First-principles data

We ran r2SCAN+rVV10//rev-vdW-DF2 on Mo(C2H5)F4(ads) → MoF4(ads) + C2H5(ads) on Mo(110) (remark: the same calculation in rev-vdW-DF2 missed its lab check; DFT didn't follow the whole path) and found that its forward activation barrier from the adsorbed reactant is 0.24 eV.
When the reaction Ru(dmbd)* → Ru* + dmbd* on Ru(10-15) (dmbd: 2,3-dimethylbutadiene) is calculated with RPBE//rev-vdW-DF2, the forward activation barrier from the adsorbed reactant is 0.38 eV.
We ran r2SCAN+rVV10//rev-vdW-DF2 on the SiF(a) → F(a) + Si(a) dissociation step on the Rh(211) facet (remark: the same calculation in rev-vdW-DF2 missed its lab check; the slab's lower magnetic state isn't used) and found that its forward activation barrier from the adsorbed reactant is 1.93 eV.
When the MoSi2(112) surface reaction cyclo[CH(SiH)CHCHCHCH]* → cyclo[CH(Si)CHCHCHCH]* + H* (tetragonal crystal structure, silicon termination) is calculated with optB88-vdW//rev-vdW-DF2 (remark: the same calculation in rev-vdW-DF2 missed its lab check; the surface itself rearranges; the barrier may be too low, as DFT didn't follow the whole path), the forward activation barrier from the adsorbed reactant is 0.75 eV.
We ran RPBE//rev-vdW-DF2 on the reaction SiH3SiH* → SiH3* + SiH* on Si/Ti-terminated C54-TiSi2(131) (axes a < b < c) (remark: an adsorbate has partly split) and found that its forward activation barrier from the adsorbed reactant is 0.12 eV.
When the reaction NCCN* → CCN* + N* on Ir(111) is calculated with optB88-vdW//rev-vdW-DF2 (remark: the same calculation in rev-vdW-DF2 missed its lab check), the forward activation barrier from the adsorbed reactant is 0.92 eV.